Calculated properties

According to hybrid DFT (HSE06), Ti2CoCsO6 (space group P-31m) has a calculated direct band gap of 4.31 eV. According to hybrid DFT (HSE06), zinc blende magnesium selenide has a calculated direct band gap of 3.67 eV. In the lab, it shows a band gap of 4.0 eV (zincblende). At the PBE0 level, rock salt silver chloride shows a calculated direct band gap of 5.14 eV and a density of 5.42 g/cm³. Measurements on it find a smallest direct gap of 5.15 eV (single crystal, direct transition at zone centre) and a density of 5.556 g/cm³ (chlorargyrite, printed as specific gravity). At the DFT (r2SCAN) level, TaNaB2O6 (space group Pna21) shows a calculated direct band gap of 4.62 eV. At the r2SCAN+rVV10 level, Hg5Re2O10 (space group P21/c) shows a calculated direct band gap of 2.00 eV. According to hybrid DFT (HSE06), yttrium oxycyanamide (Y2O2(CN2)) (space group P-3m1) has a calculated direct band gap of 5.20 eV. At the hybrid DFT (HSE06) level, OsMg2H6 (space group R-3) shows a calculated direct band gap of 4.68 eV. According to hybrid DFT (HSE06), RhZrSb (space group F-43m) has a calculated direct band gap of 2.51 eV and a calculated SOC-corrected band gap of 1.50 eV.